First-principles data

formula; case; theory; remark; result
an isolated pair of neutral Os atoms; lowest electronic state found, relative to the separate atoms; scalar-relativistic Hartree-Fock; "not checked against measurements; lacks spin-orbit coupling, which matters here"; "interaction energy at a separation of 1.8 Å 6.750 eV; interaction energy at a separation of 2 Å 2.862 eV"
oxygen–indium neutral-atom pair in isolation; zero of energy at infinitely separated atoms, lowest electronic state obtained; scalar-relativistic LDA; not checked against measurements; "interaction energy at a separation of 1.1 Å 33.56 eV; interaction energy at a separation of 1.2 Å 18.21 eV; interaction energy at a separation of 1.3 Å 8.420 eV; interaction energy at a separation of 1.4 Å 2.340 eV; interaction energy at a separation of 1.5 Å -1.300 eV; interaction energy at a separation of 1.6 Å -3.363 eV"